First-principles data

We ran Boltzmann equation in r²SCAN on Ca3GdTe4 [R-3m] (temperature: 300) and found that its mean phonon Γ/ω (r2SCAN, 300 K) is 1.2 % and its off-diagonal share of the lattice thermal conductivity at 300 K from r2SCAN Boltzmann transport is 2.77 %. When ScCrO3 [R3c] (temperature: 300) is calculated with Boltzmann equation in r²SCAN, the mean phonon Γ/ω (r2SCAN, 300 K) is 0.9 % and the off-diagonal share of the lattice thermal conductivity at 300 K from r2SCAN Boltzmann transport is 1.46 %. When Ag₂HgGeTe₃Se [Cm, monoclinic] is calculated with Boltzmann equation in r²SCAN, the mean phonon Γ/ω (r2SCAN, 300 K) is 9.8 %. When stannite Cu₂ZnGeSe₄ [I4̄2m, tetragonal] is calculated with Boltzmann equation in r²SCAN, the mean phonon Γ/ω (r2SCAN, 300 K) is 2.3 %. We ran Boltzmann equation in r²SCAN on Ba3SrNb2O9 [P63/m] and found that its mean phonon Γ/ω (r2SCAN, 300 K) is 9.6 %. When Cu3AsSe2S2 [Pmn21] (temperature: 300) is calculated with Boltzmann equation in r²SCAN, the mean phonon Γ/ω (r2SCAN, 300 K) is 3.2 % and the off-diagonal share of the lattice thermal conductivity at 300 K from r2SCAN Boltzmann transport is 3.28 %. We ran Boltzmann equation in r²SCAN on CsCuSe₂ [P2₁/c, monoclinic] (temperature: 300) and found that its mean phonon Γ/ω (r2SCAN, 300 K) is 5.0 %. We ran Boltzmann equation in r²SCAN on Ca₄Al₆O₁₂Te [I4̄3m, cubic] and found that its mean phonon Γ/ω (r2SCAN, 300 K) is 3.1 %.